DFT-HSE06 predicts that a Mn interstitial in 1T-hafnium disulphide has a d_min(Mn–S), q = +2 of 2.55 Å and a d_min(Mn–S), q = +1 of 2.54 Å.